1. 4H-SiC (space group P63mc), Ga on Si's site next to Mg on Si's site, 4H polytype, charge 0, spin 3/2, on the hexagonal site of Si and the quasi-cubic site of Si, about Cs symmetry, nucleus: C with 3 Si at 1.85 to 1.87 Å and 1 Mg at 2.12 Å, 3.52 Å from the atom with the most spin, mean of 2 alike: r²SCAN on HSE06 geometries Voronoi atomic spin population ρ 0.415 electrons
2. CH3O adsorbate on Rh(111) precovered with acetylacetonate (acac) at an areal density of 1.9 nm⁻², 1.57 nm² cell, acac: acetylacetonate: RPBE//rev-vdW-DF2 (remark: the same calculation in rev-vdW-DF2 missed its lab check on clean surfaces; the clean surface's cell may differ in width) adsorption energy difference from the bare surface (positive if weaker) 0.08 eV
3. isolated W adatom on Mo(110) with 25% Ru in the top layer: transition-state theory on RPBE with r²SCAN+rVV10's prefactor (remark: not checked against measurements; the added element's arrangement is assumed) hop frequency per pathway in the easiest direction at 25 °C 1.1e-06 s⁻¹, hop frequency per pathway in the easiest direction at 100 °C 0.0053 s⁻¹, hop frequency per pathway in the easiest direction at 250 °C 81 s⁻¹, hop frequency per pathway in the easiest direction at 400 °C 17000 s⁻¹
4. fluorinated α-Al2O3(0001), with 15.3 bridging F per nm², band of the symmetric Al-F stretch of F bonded to two Al (mixed with the skeletal bend at Al bonded to three F and three O; one mode per cell), 1.4 nm² surface cell: rev-vdW-DF2 (remark: such values missed their lab check in r2SCAN+rVV10; less sure, as it couples to atoms that were held) harmonic frequency 725 cm^-1
5. Ge, Bi_Ge–B_Ge, lowest-energy configuration for each charge state: DFT-HSE06 relaxation volume in charge state 0 -6.6 Å3, dE_f/dε for biaxial strain in the (001) plane, tension positive, q = 0 39 meV/%, dE_f/dε for uniaxial stress ∥ [110] (ε > 0 in tension, q = 0, min. over orientations) 12 meV/%, strain derivative of the defect formation energy for uniaxial stress along [110] (tensile strain positive), charge state 0, maximum over defect orientations 26 meV/%
6. N migration toward the Sc-terminated (010) face of ScSi from below, axes c < a < b, 1.7 N atoms/nm², from its most stable site 2.15 to 4.3 Å deep to that up to 2.15 Å deep: r²SCAN+rVV10 on rescaled rev-vdW-DF2 geometries (remark: not checked against measurements; run without spin, though it may be magnetic) overall classical barrier height (ZPE excluded) 1.06 eV
7. adsorbed CH3 on Ru(0001) (cyclopentadienyl precoverage 1.3 nm⁻²), supercell area of 1.59 nm²: RPBE//rev-vdW-DF2 (remark: the same calculation in rev-vdW-DF2 missed its lab check on clean surfaces) adsorption energy ΔE_ads (exothermic negative) -1.66 eV
8. amorphous In-Zn mixed oxide with a molar In-to-Zn ratio of 1:1, O atom (bonded to 4 In at 2.09 to 2.32 Å), quenched, defect-free, sample ID 5: LAK on r²SCAN geometries (remark: such values missed their lab check; a learned potential made the glass) ¹⁷O quadrupole coupling constant (C_Q) 2.35 MHz
9. amorphous Ga-Zn mixed oxide with a molar Ga-to-Zn ratio of 1:1, O atom (bonded to 2 Ga and 1 Zn; 3.12 Å from the defect) at an O vacancy (charge +2; the missing O was bonded to 2 Ga and 1 Zn; nearest metals Ga at 2.7 Å, Ga at 3.2 Å, Ga at 3.3 Å, Zn at 3.4 Å and Ga at 3.5 Å): HSE06 on r²SCAN geometries (remark: such values missed their lab check; a learned potential made the glass; includes a lasting rearrangement of the glass) ¹⁷O quadrupole coupling constant (C_Q) 4.57 MHz
10. zinc oxide (ZnO), N_i, charge 0, spin 1/2, about Cs symmetry, nucleus: N with 1 O at 1.36 Å and 2 Zn at 1.93 to 1.94 Å, part of the defect and with the most spin: DD-PBE0 on HSE06 geometries ¹⁴N isotropic hyperfine coupling constant 30.5 MHz, ¹⁴N dipolar HFCC A_dip (A∥ = A_iso + 2A_dip) 38.2 MHz, ¹⁴N NQCC -5.87 MHz, Voronoi atomic spin population ρ 0.743 electrons
11. amorphous In-Zn mixed oxide with a molar In-to-Zn ratio of 1:2, Zn atom (bonded to 5 O; to 4 O without the defect; 3.15 Å from the defect) at an O vacancy (charge +2; the missing O was bonded to 1 In and 3 Zn; nearest metals Zn at 2.0 Å, Zn at 2.1 Å, Zn at 2.5 Å, In at 2.8 Å and In at 2.9 Å): DFT-r2SCAN (remark: such values missed their lab check; a learned potential made the glass; includes a lasting rearrangement of the glass) ⁶⁷Zn quadrupole coupling C_Q (eQV_zz/h) 14.4 MHz, asymmetry ηQ of the quadrupole coupling tensor 0.71
12. short-circuited W(110)/Pca2_1-Hf0.5Zr0.5O2(001)/W(110) heterostructure, N = 8 cation planes, ordered solid solution, bcc W coherently strained to the film, abrupt single-domain slab, polarization measured from cubic Fm-3m fluorite, P along bottom→top, one O atom inserted between cation planes 7 and 8 from the bottom, one O per 79 Å² in-plane, neutral cell, planes indexed from the interface the polarization points away from: r²SCAN+rVV10 (remark: not checked against measurements) Fermi-level density of states of cation layer 7 0.0077 per eV per cation, Fermi-level density of states of cation layer 8 0.19 per eV per cation
13. hafnium zirconium oxide (HfZrO4) (space group P2_1), Pd_i, alloy with ordered site occupancies: DFT-HSE06 nearest-neighbor Pd-O distance (charge state +4) 1.93 Å, nearest-neighbor Pd-O distance (charge state +2) 1.94 Å, nearest-neighbor Pd-O distance (charge state +1) 2.03 Å, nearest-neighbor Pd-O distance (charge state 0) 2.15 Å, nearest-neighbor Pd-O distance (charge state -3) 2.37 Å, nearest-neighbor Pd-Zr distance (charge state -4) 2.34 Å
14. TiF4/cubic TaN(100) adsorption system (bare surface, distorted), undissociated, 0.65 molecules/nm²: vdW-DF2 (remark: the thin slab distorts; the surface is metastable, as it has a lower form) closest bonding distance of adsorbate Ti to surface N 2.01 Å
15. the reactant complex of the gas-phase protolysis RuCl4 + (CH3)3CNH2 → Ru((CH3)3CNH)Cl3 + HCl, singlet: ωB97X-D3(BJ) (remark: spin-contaminated) H–Cl distance (bond formed in the reaction) 2.65 Å, bond order (Mayer) of the H–Cl bond formed on going from reactants to products 0.00
16. SiH3CH3 on Co/Si-terminated CoSi(100) in the presence of preadsorbed CH3 (6.8 × 10¹⁴ cm⁻²), supercell area of 1.17 nm²: rev-vdW-DF2 shortest interfacial Si–Co bond, adsorbate Si to surface Co 2.25 Å, minimum Si(ads)-Si(surf) bond distance 2.52 Å, shortest interfacial H–Co bond, adsorbate H to surface Co 1.52 Å, shortest interfacial H–Si bond, adsorbate H to surface Si 1.77 Å, length of the C–H bond in the adsorbed state 1.10 Å, length of the C–Si bond in the adsorbed state 1.88 Å
17. Ag interstitial in hydrogenated amorphous silicon carbonitride (a-SiCN:H, 21 at.% H), in charge state +1, mean value across supercells: DFT-r2SCAN (remark: the glass is a bond-switching model) Ag Bader charge, transition-state configuration of migration 0.49 e, transition-state total magnetic moment for migration 0.0 μB, d_min(Ag–X), X = any atom, migration saddle point 1.90 Å, transition-state strain energy of the glass matrix for migration -0.35 eV
18. amorphous phase of In-Ga-Zn-O with 4:1:1 cation stoichiometry, O atom (bonded to 3 In and 1 Ga; 3.72 Å from the defect) at interstitial H (charge -1; as a hydroxyl; nearest metals In at 2.6 Å, In at 2.7 Å, In at 2.8 Å, Zn at 3.2 Å and In at 3.2 Å): HSE06 on r²SCAN geometries (remark: such values missed their lab check; a learned potential made the glass; it may ionize in a larger cell; metals trap two of the electrons, and in HSE06 such forms are almost never as stable as charge +1) ¹⁷O quadrupole coupling constant (C_Q) 2.05 MHz
19. tetragonal HfO2:Ga,V (P42/nmc, 9.38% Ga and 9.38% V relative to all cations), unstressed, disorder represented by a single Hf26Ga3V3O64 quasirandom cell: r²SCAN+rVV10 (remark: the tetragonal cell is distorted, and is tetragonal only on average) effective coordination number of Ga 4.0, average first-shell bond length of Ga 1.875 Å, effective coordination number of Hf 6.3, average first-shell bond length of Hf 2.113 Å, effective coordination number of V 4.6, average first-shell bond length of V 1.798 Å
20. Si(100)-(2×1), with one NH2 and one H on each dimer, and every NH2 on the same side of the row, band of the Si-N stretch of NH2 bonded to Si (2 modes per cell) at the reacting site after the step N-H* + SiMe3(NMe2) → N-SiMe3* + HNMe2, 1.2 nm² cell: r²SCAN+rVV10 (remark: the product may have lower forms) mean harmonic wavenumber weighted by IR intensity 792 cm^-1, harmonic frequency with H replaced by D 748 cm^-1
21. Ni/Si-terminated NiSi(010) slab with Pd substituted for one of its top-layer Si atoms, axis convention b < a < c: BEEF-vdW on rescaled rev-vdW-DF2 geometries (remark: the same calculation in rev-vdW-DF2 missed its lab check on pure metals) substitutional energy of Pd at the Si site (μ_Pd and μ_Si from the pure solids) 0.19 eV, segregation energy relative to the equivalent site 5.0 Å below the surface (negative if this site is favored) -1.19 eV
22. wurtzite CdSe (P63mc) with Ga on 2.78% of the Cd sites (4.9×10²⁰ cm⁻³), periodic array of neutral dopants, at the undoped r2SCAN+rVV10 lattice, no spin-orbit coupling: LAK on r²SCAN geometries (remark: not checked against measurements) number of conduction-band electrons per donor 1
23. ferroelectric SrBi2Ta2O9, Fe_Ta, atoms exchanged with reservoirs of the pure elements: DFT-HSE06 (remark: a hybrid suits this metal reservoir poorly; not checked against measurements) E_form (EF at midgap) 6.48 eV, most stable charge state with the Fermi level at midgap -2 e, charge-state +2 formation energy (EF at the VB maximum) 6.39 eV, charge-state -1 formation energy (EF at the VB maximum) 9.27 eV, charge-state -2 formation energy (EF at the VB maximum) 10.23 eV, charge-state -3 formation energy (EF at the VB maximum) 13.54 eV
24. glassy InGaZnO4, one Ne atom: transition-state theory on PBE0-D3(BJ) on r²SCAN+rVV10 geometries (remark: not checked against measurements; a learned potential made the glass; uncertain by an order of magnitude or more; a real film may be far more permeable; in some cells a lower path may be missing, or the top is approximate, as no saddle converged) base-10 logarithm of the dilute-gas permeability P in mol/(m s Pa) at 25 °C, median across 5 cells -57.7, base-10 logarithm of the dilute-gas permeability P in mol/(m s Pa) at 200 °C, median across 5 cells -41.6, base-10 logarithm of the dilute-gas permeability P in mol/(m s Pa) at 400 °C, median across 5 cells -33.4